First-principles data

| compound | symmetry | case | method | result |
|---|---|---|---|---|
| Sc16O21 | P-1 | - | DFT-r2SCAN | energy relative to competing phases 39 meV per atom |
| RbNaMg3Te4 | P2 | - | r²SCAN+rVV10 | formation energy -1.06 eV per atom |
| TiOF2 | No. 10 | - | DFT-r2SCAN | formation energy -3.53 eV per atom |
| cubic Laves phase LuFe2 | - | - | phonons alone in PBEsol, with the spins held in order, at 300 K | phonon-limited electron MFP at room temperature 5.7 nm; resistivity due to electron-phonon scattering at room temperature 21.35 uOhm cm |
| Li2Al2SiS6 | No. 5 | - | r²SCANh | magnetic moment 0.00 μB per atom |
| Yb-Ag-Sn compound YbAgSn | No. 187 | - | DFT-r2SCAN | crystal density 9.30 g/cm^3; energy relative to competing phases -54 meV per atom; atomisation energy per atom 3.30 eV per atom; D(E_F) 0.82 per eV per atom |
| (HF)3(OF2) | No. 1 | no spin | r²SCAN+rVV10 | crystal density 1.96 g/cm^3; atomisation energy per atom 2.70 eV per atom |
| rubidium silver scandium fluoride Rb2AgScF6 | No. 225 | - | r²SCAN+rVV10 | formation energy -3.22 eV per atom |
| potassium calcium iridium hydride KCaIrH6 | No. 216 | - | DFT-r2SCAN | crystal density 4.33 g/cm^3; atomisation energy per atom 3.28 eV per atom |
| molybdenum technetium antimonide MoTcSb | No. 216 | - | DFT-HSE06 | computed VBM–CBM gap 0.00 eV |
| scandium gallium phosphide ScGaP2 | No. 160 | - | DFT-r2SCAN | formation energy -0.83 eV per atom |
| rhodium sulfide Rh2S3 | No. 148 | - | DFT-r2SCAN | magnetic moment 0.00 μB per atom |
| Ge2BrCl7 | No. 160 | - | rev-vdW-DF2 | cell volume per atom 30.6 Å³/atom |
| cesium lead iodide CsPbI3 | No. 194 | - | DFT-HSE06 | computed smallest valence-to-conduction band separation at the same k-point 3.22 eV |
| La6Ge2I7 | No. 12 | - | r²SCAN+rVV10 | net transport spin polarization along the majority-spin direction 0.0 %; RMS Fermi velocity v_F,rms 3.70 10⁵ m/s; minimum plasma frequency over all directions 0.72 eV; ρ × λ 60.8 10⁻¹⁶ Ω m²; product of bulk resistivity and mean free path along the most favourable axis 24.0 10⁻¹⁶ Ω m²; resistivity–mean free path product along the least favorable axis 326.7 10⁻¹⁶ Ω m² |
| sodium mercury tin sulfide Na2HgSnS4 | No. 121 | - | DFT-r2SCAN | high-frequency relative permittivity 4.64; lowest optical phonon frequency ω_opt(Γ) 42 cm⁻¹; max. Gamma-point phonon frequency (incl. LO/TO splitting) 367 cm⁻¹ |
| SnOF2 | No. 15 | - | r²SCAN+rVV10 | cell volume per atom 13.1 Å³/atom |
| Ca2MgTe2I2 | No. 166 | - | r²SCAN with spin-orbit coupling | r2SCAN+SOC band gap 2.48 eV |
| gold zirconium nitride AuZrN2 | No. 194 | - | DFT-r2SCAN | cell volume per atom 14.8 Å³/atom |
| YInP2Se6 | No. 4 | - | DFT-HSE06 | computed VBM–CBM gap 1.56 eV |
| L12 YPd3 | - | - | anisotropic Eliashberg theory in PBEsol | anisotropic Eliashberg T_c 0.0 K |
| GeSi | No. 186 | - | DFT-r2SCAN | electron band mass 0.30 m0 |
| GeAsSe | Cmc21 | - | r²SCAN+D4 | formation energy -0.16 eV per atom |
| mercury platinum telluride HgPt3Te2 | No. 166 | - | r²SCAN+rVV10 | magnetic moment 0.00 μB per atom |